Simulation summary

Q: What does HSE06 on r2SCAN geometries give for an O atom (bonded to 1 Ga and 2 Zn; 2.92 Å from the defect) at an O vacancy holding two H (charge 0; as two H on metals; the missing O was bonded to 1 Ga and 2 Zn; nearest metals Ga at 1.8 Å, Zn at 2.0 Å, Zn at 2.1 Å, Zn at 2.8 Å and Zn at 3.7 Å) in a-GaZnO (Ga:Zn = 1:1) (remark: such values missed their lab check; a learned potential made the glass)?
A: The nuclear quadrupole coupling constant C_Q of ¹⁷O is 3.79 MHz.

Task: estimate the r2SCAN result for palladium silicide (Pd$_{2}$Si) (space group P$\bar{6}$2m) (Fe2P-type structure, in tension along [2-1-10], other stresses relaxed).
Answer: true tensile stress σ at ε = 1% 0.98 GPa, true tensile stress σ at ε = 2.5% 2.18 GPa, true tensile stress σ at ε = 5% 3.77 GPa, true tensile stress σ at ε = 7.5% 4.95 GPa, true tensile stress σ at ε = 10% 5.91 GPa and true tensile stress σ at ε = 12.5% 6.95 GPa

Q: What does HSE06-D3(BJ)//r2SCAN+rVV10 give for a neutral S atom on C's site in C(111):H diamond (0.88 nm² cell) (remark: r2SCAN+rVV10 missed its lab check; a carrier lies partly on the slab's underside; its electronic state is in doubt)?
A: The 8th-to-top-layer segregation energy (negative if favourable) is -5.64 eV, the energy change on moving the substituent from the eighth atomic layer to the fourth (negative if favourable) is -0.08 eV and the ΔE$_{seg}$, L8 → L1 plus desorption of that site's H as ½ H$_{2}$ (negative if favourable) is -5.93 eV.

Task: estimate the HSE06 result for substitutional vanadium on the Al site in aluminum nitride (AlN) (charge -1, spin 3/2, about C1 symmetry, nucleus: N with 3 Al at 1.83 to 1.85 Å and 1 V at 2.07 Å, 2.07 Å from the atom with the most spin).
Answer: isotropic hyperfine parameter A$_{iso}$ of ¹⁴N -1.88 MHz, ¹⁴N anisotropic hyperfine constant b (A∥ = a + 2b) -0.53 MHz, ¹⁴N NQCC 0.29 MHz, asymmetry parameter of the electric-field-gradient (EFG) tensor 0.77, Voronoi spin population of the atom 0.061 electrons and l = 0 projected spin population in the atom's PAW sphere -0.002 electrons